Computed values

a freestanding (111)-oriented monoclinic ZrO2 (P21/c) thin film with a thickness of 5 cation layers (with 1 × (O added as a peroxide) on each face per 49 Å² cell) was studied in r2SCAN on r2SCAN+rVV10 geometries (remark: not checked against measurements), where its surface energy (mean of both faces, relative to the crystal and free O2 at 0 K) equals 1.4 J/m^2, its excess energy over the bulk monoclinic (P21/c) polymorph and free O2 molecules at 0 K equals 443.5 meV per cation, its oxygen adsorption energy E_ads per adatom in the peroxo configuration, with respect to the clean film and O2 (exothermic if negative) equals 0.301 eV and its magnitude of the vacuum potential step across the slab equals 0.00 eV.

Within LDA on r2SCAN+rVV10 geometries, a t-HfO2 (112) slab in vacuum (P42/nmc, 8 cation layers) (indexed on a 3.6 × 3.6 × 5.2 Å cell, at -3% biaxial strain, bare) (remark: not checked against measurements; it may have no barrier to the lower form; only metastable) is found to have a surface energy (mean of both faces, relative to the equally strained crystal) of 1.8 J/m^2, a relative energy (unstrained monoclinic P21/c bulk taken as zero) of 643.1 meV per cation and a magnitude of the vacuum potential step across the slab of 0.00 eV.

a free-standing (011) slab of polar orthorhombic (Pca21) Hf0.5Zr0.5O2 with 6 cation layers (polar axis c, Hf and Zr in alternate planes, with 3 H2O taken up on each face and 1 × (H⁺ taken off on the positive face and H⁺ added on the negative face) per 37 Å² cell) was studied in one-shot HSE06 on r2SCAN+rVV10 orbitals and geometries (remark: not checked against measurements), where its surface energy (mean of both faces, relative to the crystal and free H2O at 0 K) equals -0.1 J/m^2, its excess energy over the bulk monoclinic (P21/c) polymorph and free H2O molecules at 0 K equals 36.1 meV per cation, its total energy of the corresponding bulk phase relative to the bulk m-phase (P21/c) equals 66.1 meV per cation and its H2O uptake energy per cell with respect to the clean slab (negative values favor uptake) equals -8.453 eV.

Within HSE06 on r2SCAN+rVV10 geometries, a free-standing (101) film of 6 cation layers cut from anatase (I41/amd) TiO2 (bare) (remark: not checked against measurements) is found to have a surface energy (mean of both faces) of 0.6 J/m^2 and a magnitude of the vacuum potential step across the slab of 0.02 eV.

The crystal surface cut parallel to the (5 -1 1) plane of cubic titanium(III) nitride (TiN) [Fm-3m] (unreconstructed, vicinal to (100), lowest-energy edge termination in PBEsol at midway chemical potentials, whose least coordinated atom is N with 3 neighbours, with 0.5 more N atoms per period than the crystal and its terraces would have) was studied in r2SCAN+rVV10 on rescaled PBEsol geometries (remark: not checked against measurements), where its surface energy (chemical potentials midway between the pure elements' limits) equals 2.3 J/m^2.

Within rev-vdW-DF2, the (201) facet of orthorhombic iridium monosilicide (IrSi) [Pnma] (outer planes as cut: Si/Si/Ir/IrSi at depths of 0.0/0.4/0.7/0.9 Å, axes: 5.6 × 3.3 × 6.3 Å) (remark: not checked against measurements) is found to have a surface energy (at mid-range chemical potentials) of 2.5 J/m^2, a surface energy (Si-poor limit) of 2.7 J/m^2 and a surface energy (Si-rich limit) of 2.4 J/m^2.

Within r2SCAN+rVV10//rev-vdW-DF2, the (011) facet of orthorhombic rhodium monosilicide (RhSi) [Pnma] (outer planes as cut: Si2/Si2/Rh2/Rh2 at depths of 0.0/1.1/1.8/2.1 Å, axes: 5.6 × 3.1 × 6.4 Å) (remark: not checked against measurements) is found to have a surface energy (at mid-range chemical potentials) of 2.3 J/m^2.